single Ni atom on freestanding 1H-WSe2 monolayer with two adjacent Se vacancies in the top Se layer by rev-vdW-DF2 on r2SCAN+rVV10 geometries (remark: the same calculation in r2SCAN+rVV10 missed its lab check) → binding energy (at its deepest site, against the free atom, positive if bound) 4.60 eV, energy relative to the free atom (at the transition state for passing through) -1.57 eV, energy relative to an adatom on the pristine sheet (at its deepest site) -1.82 eV, energy relative to an adatom on the pristine sheet (at the transition state for passing through) 1.21 eV
ZnInGaO4 (R3m), Ta on In's site by DFT-HSE06 → distance from the Ta atom to its nearest neighbour, O (charge +2) 1.99 Å, displacement of the Ta atom from the lattice site (charge +2) 0.05 Å